Calculated properties

[RPBE] silver at the [1-10] tilt Σ3 (111) symmetric coincidence-site-lattice grain boundary in BCC Mo, 0.69 nm² per solute atom (remark: the same calculation in r2SCAN missed its lab check): E_seg at the most favorable segregation site, relative to a substitutional site in bulk Mo (negative if bound) = -1.21 eV